Simulation summary

thermal ALD of tungsten films on W(110) from WOCl4, with CH3OH as the second reactant, doses: 10 Pa for 2 s then 100 Pa for 10 s, with 5 s purges | a mean-field microkinetic model on RPBE//rev-vdW-DF2 (worse than guessing on published processes) (remark: this model missed its lab check; no growth of W; that may be false, as this functional puts deposition too far uphill) | net growth per cycle (GPC) of W at 100 °C 0.00 atoms/nm² | net growth per cycle (GPC) of W at 200 °C 0.00 atoms/nm² | net growth per cycle (GPC) of W at 300 °C 0.00 atoms/nm²